DFT results

When wurtzite SiGe in P63mc (-3% uniaxial strain along [11-20]) is calculated with hybrid DFT (HSE06), the calculated minimum direct energy gap is 1.012 eV.
We ran DFT (LDA) on alpha-SnCN₂H₅I₃ in Amm2 (remark: doubtful: the gap is so narrow that the bands may be inverted) and found that its hole conductivity effective mass (directional harmonic mean) is 0.046 mₑ.
We ran DFT (LDA) on a two-dimensional (2D) nanosheet of HfSnS₄ (+4.5% uniaxial strain along a shortest lattice vector) and found that its strain energy is 16.46 meV per atom and its uniaxial membrane stress (negative in compression) is 3.043 N/m.
We ran PET-OMat-S (machine-learned potential) on Al3PAs2 in Imm2 and found that its average volume per atom is 23 Å³/atom.